Simulation summary

According to AM05, Rb2Na2ThO4 (rubidium sodium thorium oxide) in C2/m (remark: doubtful) has a harmonic mean of the directional hole effective masses of 4.614 mₑ. According to PBEsol, Sr3CaSO3 in Pm-3m has a harmonic mean of the directional hole effective masses of 0.688 mₑ, a VRH shear modulus G of 50.79 GPa, an E_Hill of 124.6 GPa, a second-order elastic constant C11 of 160.1 GPa, a second-order elastic constant C12 of 33.90 GPa and a second-order elastic constant C44 of 43.92 GPa. At the r2SCAN level, strontium metaphosphate (SrP2O6) in C2/m shows a harmonic mean of the directional hole effective masses of 2.572 mₑ. According to r2SCAN, Li3MoS3F3 in R3 has a harmonic mean of the directional hole effective masses of 0.419 mₑ. At the TASK level, NaSbS2 in R3m shows a harmonic mean of the directional hole effective masses of 0.865 mₑ. At the LDA level, AgGaP2Se6 in C2 (remark: doubtful: the gap is so narrow that the bands may be inverted) shows a harmonic mean of the directional hole effective masses of 0.499 mₑ. According to LDA (VWN), LiZrRuP (lithium zirconium ruthenium phosphide) in F-43m has a harmonic mean of the directional hole effective masses of 0.656 mₑ. According to PBEsol, SrZrO2Te in P4mm (remark: doubtful) has a harmonic mean of the directional hole effective masses of 0.793 mₑ. At the TASK level, NaLi2As in R3m (remark: doubtful) shows a harmonic mean of the directional hole effective masses of 0.509 mₑ. According to PBEsol, Mg3ZnSe4 (magnesium zinc selenide) in P-43m has a harmonic mean of the directional hole effective masses of 0.415 mₑ, a VRH shear modulus G of 17.22 GPa, an E_Hill of 46.50 GPa, a second-order elastic constant C11 of 65.15 GPa and a second-order elastic constant C12 of 44.89 GPa. According to r2SCAN, MgGeN2 in R3m (remark: doubtful) has a harmonic mean of the directional hole effective masses of 0.572 mₑ. At the PBEsol+D3 level, In3AlS6 (indium aluminum sulfide) in R3 shows a harmonic mean of the directional hole effective masses of 0.660 mₑ. At the LDA level, YInN2 (yttrium indium nitride) in I4_1/amd shows a harmonic mean of the directional hole effective masses of 0.607 mₑ. At the r2SCAN+SOC level, LaMoN3 in Cmcm (remark: doubtful) shows a harmonic mean of the directional hole effective masses of 1.310 mₑ. According to vdW-DF-C09, Pb5ZnSe2Te4 in P3m1 has a harmonic mean of the directional hole effective masses of 0.590 mₑ. According to HSE06, strontium orthoplumbate (Sr2PbO4) in P2_1/m (remark: doubtful) has a harmonic mean of the directional hole effective masses of 3.207 mₑ. At the r2SCAN level, SrCa2N2 (strontium calcium nitride) in P-3m1 shows a harmonic mean of the directional hole effective masses of 1.476 mₑ. According to EV93, YZrTaO6 in P42nm has a harmonic mean of the directional hole effective masses of 2.497 mₑ. According to AM05, MgHgO2 (magnesium mercury oxide) in C2/c has a harmonic mean of the directional hole effective masses of 1.127 mₑ, a VRH shear modulus G of 34.73 GPa, an E_Hill of 92.53 GPa, a Hill-averaged Poisson ratio of 0.332, a polycrystalline longitudinal sound velocity of 4.104 km/s and a polycrystalline transverse sound velocity of 2.058 km/s. At the rVV10 level, HfSe2Br2 in C2/m (remark: doubtful) shows a harmonic mean of the directional hole effective masses of 1.295 mₑ. According to r2SCAN+D4, Al4PAs3 in P-4m2 has a harmonic mean of the directional hole effective masses of 0.290 mₑ. According to r2SCAN, Ba2HgSOBr2 in Cm has a harmonic mean of the directional hole effective masses of 2.142 mₑ and a maximum zone-centre phonon frequency ω_max of the modelled cell of 539.7 1/cm. According to r2SCAN, Sr2AgCuAs2 in P-6m2 (remark: doubtful: the gap is so narrow that the bands may be inverted) has a harmonic mean of the directional hole effective masses of 0.060 mₑ. At the AM05 level, barium thiosilicate (Ba2SiS4) in P2_1/m (remark: doubtful) shows a harmonic mean of the directional hole effective masses of 0.791 mₑ.